- C$_{4}$Cd$_{7}$Mg (space group P$\bar{4}$3m): PBEsol volume 15.7 Å³/atom
- AgHf$_{2}$Mo (space group P4/mmm): PBEsol lowest optical phonon at the zone centre (negative if imaginary) 82.92 cm⁻¹, resistivity from phonons at 300 K (in the basal plane) 23.75 μΩ cm, resistivity from phonons at 300 K (along c) 18.42 μΩ cm, electron-phonon coupling constant λ 0.470, electrons' mean free path at 300 K 5.269 nm
- Cu$_{3}$NaO$_{2}$ (space group P$\bar{3}$m1): AM05 volume 14.8 Å³/atom
- wurtzite BeS (space group P63mc), at 1.5 GPa: r2SCAN (remark: without LO-TO splitting) highest zone-center phonon 616 cm-1
- RbCsZn2As2 (space group P-3m1): optB88-vdW (remark: doubtful: the gap is so narrow that the bands may be inverted) hole mass (harmonic mean over directions) 0.051 m_e
- Be$_{2}$PSb$_{3}$Si$_{2}$ (space group C2): mBEEF volume 22.1 Å³/atom
- BaBrClH (space group Pm), at 2 gigapascals: HSE06+BSE refractive index at 589 nm with excitons 1.973
- Ge$_{4}$MoNi$_{2}$Si$_{4}$W (space group C222): vdW-DF (remark: doubtful: it includes the strain energy of another functional's geometry) formation energy 0.38 eV/atom
- Mg$_{4}$Se$_{3}$Te (space group Cm): PBEsol (remark: doubtful) hole mass (harmonic mean over directions) 0.567 m_e
- Bi$_{2}$In$_{2}$Se$_{5}$ (space group P$\bar{3}$m1), -4.5% biaxial strain parallel to (0001), zero out-of-plane strain: SevenNet-0+D3(BJ) (machine-learned potential) energy relative to the unstrained cell 39.99 meV/atom, mean in-plane stress, positive in tension -5.762 GPa
- Br$_{6}$RbSnY (space group P312): vdW-DF2 (remark: doubtful) electron effective mass 2.79 m_e
- CdHgSSe$_{3}$Zn$_{2}$ (space group Cm), under biaxial strain of +1.5% in the (001) plane: HSE06 volume 25.5 Å³/atom